Ni-Ru-Ir compound NiRu₄Ir in Amm2
functional: DFT-r2SCAN
interband ε2 (0.5 eV): 185
interband ε2 (0.75 eV): 111
interband ε2 (1 eV): 83
interband ε2 (1.25 eV): 61
interband ε2 (1.5 eV): 54
interband ε2 (2 eV): 49

Ta-Mo-Ir compound Ta₂MoIr in P4/mmm
functional: DFT-r2SCAN
interband ε2 (3 eV): 21
interband ε2 (5 eV): 13

Ba5InI4 in I4/m
functional: r²SCAN+rVV10
interband ε2 (0.5 eV): 25
interband ε2 (0.75 eV): 16
interband ε2 (1 eV): 12
interband ε2 (1.25 eV): 8.9
interband ε2 (1.5 eV): 6.3
interband ε2 (2 eV): 5.1

Mo-Mn-Al compound MoMn₄Al in F-43m
functional: DFT-r2SCAN
interband ε2 (3 eV): 21
interband ε2 (5 eV): 10

Sr-Pd-Zn-Ga compound Sr₂Pd₃Zn₄Ga in P-4m2
functional: DFT-r2SCAN
interband ε2 (0.5 eV): 58
interband ε2 (0.75 eV): 57
interband ε2 (1 eV): 42
interband ε2 (1.25 eV): 24
interband ε2 (1.5 eV): 25
interband ε2 (2 eV): 14

Y3InC3 in Pmma
functional: DFT-r2SCAN
interband ε2 (0.5 eV): 22
interband ε2 (0.75 eV): 24
interband ε2 (1 eV): 16
interband ε2 (1.25 eV): 14
interband ε2 (1.5 eV): 11
interband ε2 (2 eV): 9.4

Hf-Ni-Ir compound HfNiIr in Cmcm
functional: DFT-r2SCAN
interband ε2 (0.5 eV): 34
interband ε2 (0.75 eV): 28
interband ε2 (1 eV): 30
interband ε2 (1.25 eV): 29
interband ε2 (1.5 eV): 25
interband ε2 (2 eV): 28

Ti-Bi compound TiBi₄ in P4/mcc
functional: r²SCAN+rVV10
interband ε2 (0.5 eV): 85
interband ε2 (0.75 eV): 46
interband ε2 (1 eV): 35
interband ε2 (1.25 eV): 26
interband ε2 (1.5 eV): 26
interband ε2 (2 eV): 29

calcium cobalt phosphide CaCoP in P2₁3
functional: DFT-r2SCAN
interband ε2 (0.5 eV): 35
interband ε2 (0.75 eV): 52
interband ε2 (1 eV): 40
interband ε2 (1.25 eV): 27
interband ε2 (1.5 eV): 24
interband ε2 (2 eV): 14

Hf-Al compound Hf₂Al in I4/mcm
functional: DFT-r2SCAN
interband ε2 (0.5 eV): 48
interband ε2 (0.75 eV): 35
interband ε2 (1 eV): 26
interband ε2 (1.25 eV): 21
interband ε2 (1.5 eV): 18
interband ε2 (2 eV): 14

rock-salt erbium monobismuthide
functional: r²SCAN+rVV10
interband ε2 (0.5 eV): 8.8
interband ε2 (0.75 eV): 2.2
interband ε2 (1 eV): 6.1
interband ε2 (1.25 eV): 15
interband ε2 (1.5 eV): 14
interband ε2 (2 eV): 13

titanium niobium carbide Ti₅NbC₆ in C2/m
functional: DFT-r2SCAN
interband ε2 (0.5 eV): 12
interband ε2 (0.75 eV): 8.2
interband ε2 (1 eV): 8.4
interband ε2 (1.25 eV): 9.5
interband ε2 (1.5 eV): 13
interband ε2 (2 eV): 17

calcium palladium nitride Ca₄PdN in C2/c
functional: DFT-r2SCAN
interband ε2 (0.5 eV): 31
interband ε2 (0.75 eV): 32
interband ε2 (1 eV): 23
interband ε2 (1.25 eV): 13
interband ε2 (1.5 eV): 10
interband ε2 (2 eV): 5.1

V-W compound V₂W₇ in P-3m1
functional: DFT-r2SCAN
interband ε2 (0.5 eV): 30
interband ε2 (0.75 eV): 32
interband ε2 (1 eV): 38
interband ε2 (1.25 eV): 35
interband ε2 (1.5 eV): 32
interband ε2 (2 eV): 23

Ni-Cu-Al compound Ni₃CuAl₄ in P4/mmm
functional: DFT-r2SCAN
interband ε2 (3 eV): 10
interband ε2 (5 eV): 9.3

Cu5In in Cmmm
functional: DFT-r2SCAN
interband ε2 (0.5 eV): 40
interband ε2 (0.75 eV): 12
interband ε2 (1 eV): 4.9
interband ε2 (1.25 eV): 2.6
interband ε2 (1.5 eV): 1.6
interband ε2 (2 eV): 2.3